{"formula": "MgK2SiTe2S2", "sg": "P-421m", "xc": "r2SCAN meta-GGA", "bulk modulus B [GPa]": 22}
{"formula": "NiBa2KCl3", "sg": "P4/mmm", "xc": "HSE06 hybrid DFT", "theoretical minimum direct band gap [eV]": 1.09, "bandgap calculated with spin–orbit coupling (SOC) [eV]": 1.09}
{"formula": "Al2Ni3Si3", "sg": "R3m", "xc": "r2SCAN meta-GGA", "bulk modulus B [GPa]": 168}
{"formula": "(1 0 1) BiZn2O6P surface", "sg": "Pnma", "xc": "r2SCAN meta-GGA", "remark": "perhaps lowered by a distortion", "surface formation energy [J/m^2]": 0.76}
{"formula": "ZnSnF6", "sg": "R-3", "xc": "r2SCAN meta-GGA", "formation energy from the elements [eV atom⁻¹]": -2.69}
{"formula": "(0 0 1) SnZn2SiAs4 surface", "sg": "I-42m", "xc": "r2SCAN+rVV10", "surface formation energy [J/m^2]": 0.75}
{"formula": "NaLiCdSnS4", "sg": "P2/m", "xc": "HSE06+D3", "atomic volume [Å3/atom]": 18.8}
{"formula": "CuBiCl2F2", "sg": "C2/c", "xc": "HSE06 hybrid DFT", "theoretical minimum direct band gap [eV]": 3.42, "bandgap calculated with spin–orbit coupling (SOC) [eV]": 2.62}
{"formula": "Ti3Sr4GeO12", "sg": "P4/mnc", "xc": "r2SCAN meta-GGA", "theoretical band gap Eg [eV]": 2.33}
{"formula": "Zr4MoGe3", "sg": "I4/mcm", "case": "(301) surface", "xc": "r2SCAN meta-GGA", "surface formation energy [J/m^2]": 1.91}
{"formula": "(1 0 -3) NbRuO4 surface", "sg": "P21/c", "xc": "RPBE", "H adsorption energy (RPBE) [eV]": -0.62}
{"formula": "Mg20BaB32", "sg": "P6/mmm", "xc": "r2SCAN meta-GGA", "formation energy from the elements [eV atom⁻¹]": -0.13}
{"formula": "La3NBr3", "sg": "I4132", "xc": "r2SCAN+rVV10", "atomic volume [Å3/atom]": 26.4}
{"formula": "Sr4SiTeSe", "sg": "Cc", "xc": "r2SCAN+rVV10", "modulus of rigidity (G) [GPa]": 22, "Young's modulus E [GPa]": 53}
{"formula": "Zn2CuNi", "sg": "Pmmn", "xc": "r2SCAN meta-GGA", "net spin moment [μB per atom]": 0.00}
{"formula": "ZrLuBa2HO5", "sg": "Pmc21", "xc": "r2SCAN meta-GGA", "formation energy from the elements [eV atom⁻¹]": -3.15}
{"formula": "InTe", "sg": "P63/mmc", "xc": "the study of doping limits (r2SCAN+rVV10, against HSE06's band edges)", "p-type doping limit above the VBM [eV]": -0.61}
{"formula": "(1 1 1) Pt8Ni8B surface", "sg": "I4/mmm", "xc": "PET-MAD, on structures that it relaxed and DFT didn't", "remark": "on the B side of (111), O next to B, H to B and Pt", "ΔE‡(H2O* dissociation, MLIP//MLIP) [eV]": 0.38, "MLIP transition-state energy for H2O dissociation on MLIP-relaxed structures [eV]": -0.30}
{"formula": "K2ScSb3Se4", "sg": "R-3m", "xc": "r2SCAN+rVV10", "net spin moment [μB per atom]": 0.00}
{"formula": "(0 0 1) Pd5Ta3Te2 surface", "sg": "Amm2", "xc": "r2SCAN meta-GGA", "remark": "on the second side of (001), next to Te", "activation barrier Ea for dissociative adsorption of H2S(g) calculated with the r2SCAN functional [eV]": 1.57, "energy barrier for H2S dissociation from the molecularly adsorbed state (r²SCAN) [eV]": 1.67, "energy of the H2S dissociation transition state with the r2SCAN functional [eV]": 1.57, "DFT-r2SCAN energy of side-by-side H2S dissociation products [eV]": 1.41}
{"formula": "LuLaS3", "sg": "Pnma", "case": "start: r²SCAN", "xc": "GW (G₀W₀@r2SCAN)", "theoretical band gap Eg [eV]": 4.01}
{"formula": "(11-20) TiNi2Ge surface", "sg": "P63/mmc", "xc": "learned potential, on a structure that it relaxed and DFT didn't", "E_ads(H) from an ML potential on its own relaxed geometry without DFT relaxation [eV]": -0.87, "adsorption energy of OH predicted by a machine-learned interatomic potential on its own optimized structure, with no DFT optimization [eV]": -1.27, "adsorption energy difference (H minus OH) from a machine-learning interatomic potential at its own optimized geometry without DFT reoptimization [eV]": 0.40}
{"formula": "Ca7Al", "sg": "P4/mmm", "xc": "r2SCAN meta-GGA", "net spin moment [μB per atom]": 0.00}
{"formula": "GaY5S4", "sg": "Cmcm", "xc": "r2SCAN+rVV10", "atomic volume [Å3/atom]": 21.4}